First-principles data

V_O near the a-ZrO2/a-SiO2 interface, 5.7 Å into the amorphous ZrO2 from interface 2, at a site bonded to 3 Zr by HSE06 (remark: one site in one model; this method missed its lab check) → Fermi-contact term A_iso for Zr-91, atom of highest spin density, q = -1 -64.4 MHz
vacant O site near the interface of the ZrO2/SiO2 stack on the (001) face of Si, 0.8 Å into the amorphous SiO2 from interface 3, the second interface of SiO2 with ZrO2, at a site bonded to 1 Si + 2 Zr by HSE06 (remark: one site in one model; this method missed its lab check) → Fermi-contact term A_iso for Zr-91, atom of highest spin density, q = -1 -39.7 MHz
Zr_Si near the o-phase Hf0.5Zr0.5O2(100)/amorphous SiO2 heterointerface, 1.5 Å into the amorphous SiO2 from interface 1, at a site bonded to 4 O by HSE06 (remark: one site in one model; this method missed its lab check) → Fermi-contact term A_iso for Zr-91, atom of highest spin density, q = -1 99.2 MHz